TM gives TiZr7Si4 [Amm2, #38] a mean density of states in a window of roughly ±0.4 eV centred on E_F of 0.597 states/eV per atom.

r2SCAN+SOC predicts that a Pb atom occupying a Si lattice site in Mn5Si3-type Zr5Si3 [P63/mcm, #193] (8.33% Pb-doped) has a mean density of states in a window of roughly ±0.4 eV centred on E_F of 0.502 states/eV per atom.

rMS-RPBEl predicts that a neutral Lu interstitial in LuPdSn [P31m] (27-atom cell) has a mean density of states in a window of roughly ±0.4 eV centred on E_F of 0.388 states/eV per atom.

LDA gives Sc substituting for Ti (next to 1 Ga, 12 Mn and 3 Ti) in Ti3Mn8Ga [P3m1] (1 in 9) a mean density of states in a window of roughly ±0.4 eV centred on E_F of 1.149 states/eV per atom.

BEEF-vdW predicts that neutral antisite Nb on the Ta sublattice (site 1 of 2) in NbTa3Ti4C8 [P-1, #2] (32 atoms per supercell) has a mean density of states in a window of roughly ±0.4 eV centred on E_F of 0.311 states/eV per atom.

PBEsol predicts that a neutral Au-on-Zr antisite (13-fold site) in Zr6AuSn2 [P31m] (27-atom cell) has a mean density of states in a window of roughly ±0.4 eV centred on E_F of 0.952 states/eV per atom.

HSE06 predicts that a Li atom occupying a Rh lattice site in RhTi2 [I4/mmm, #139] (1 of 9 replaced) has a mean density of states in a window of roughly ±0.4 eV centred on E_F of 0.424 states/eV per atom.

r2SCAN gives a Ca atom occupying an Y lattice site (next to 12 Ir, 1 Y and 3 Zr) in Ir8ZrY3 [Cm, #8] (1 of 9 replaced) a mean density of states in a window of roughly ±0.4 eV centred on E_F of 0.685 states/eV per atom.

HSE06 predicts that a C atom occupying an O lattice site in delafossite CoPdO2 [R-3m, #166] (1 of 14 replaced) has a mean density of states in a window of roughly ±0.4 eV centred on E_F of 0.102 states/eV per atom, a spin polarisation in the vicinity of the Fermi level of -15.62 %, a net μ_spin per cell of 1.865 Bohr magnetons and a maximum site-projected spin moment of 0.369 Bohr magnetons.

TPSS gives PtYSi [Pnma, #62] a mean density of states in a window of roughly ±0.4 eV centred on E_F of 0.413 states/eV per atom.

vdW-DF-C09 gives a Bi atom occupying a Sn lattice site in GeSi3C3Sn [Pm, #6] (1 of 4 replaced) a mean density of states in a window of roughly ±0.4 eV centred on E_F of 0.089 states/eV per atom.

r2SCAN gives a neutral C monovacancy (site 3 of 3) in Ti3Zr2C5 [R-3m, #166] (40 atoms per supercell) a mean density of states in a window of roughly ±0.4 eV centred on E_F of 0.190 states/eV per atom.

PBEsol gives a Mg atom occupying an Ag lattice site (site 2 of 3) in Cu3Ag5 [R-3m, #166] (1 of 20 replaced) a mean density of states in a window of roughly ±0.4 eV centred on E_F of 0.279 states/eV per atom.

HSE12s predicts that a Nb atom occupying a W lattice site (15-fold site) in CoW3B3 [Cmcm, #63] (1 of 18 replaced) has a mean density of states in a window of roughly ±0.4 eV centred on E_F of 0.318 states/eV per atom.

HSE06 gives a Zr atom occupying a Hf lattice site in ZnNiRhHf [I-4m2, #119] (1 of 8 replaced) a mean density of states in a window of roughly ±0.4 eV centred on E_F of 0.292 states/eV per atom.

r2SCAN gives a neutral Ag monovacancy in AgYMg2 [F-43m, #216] (32 atoms per supercell) a mean density of states in a window of roughly ±0.4 eV centred on E_F of 0.548 states/eV per atom.